| crystal | space group | system | method | result |
|---|---|---|---|---|
| Sr3Fe2O8 | C2/m | (001) surface, ending in Sr over 2 O, from the bulk band edges | HSE | VBM depth below vacuum 4.35 eV |
| ZnSiAsP | I212121 | interstitial H, in the growth that favours it most | r2SCAN with HSE06 band edges | formation energy E_f of the defect with charge +1 for a Fermi level at the top of the valence band 0.80 eV; formation energy E_f of the defect with charge -1 for a Fermi level at the top of the valence band 2.99 eV |
| orthorhombic LiB13C2 | #74 | (010) slab, top layer half a layer of LiB, then B | r²SCAN | specific surface energy 2.40 J m-2 |
| monoclinic CuPdCa2 | #11 | (100) slab, top layer 2 Ca, then PdCu | r²SCAN | mean of the two principal surface stresses (tension positive) 0.7 N/m |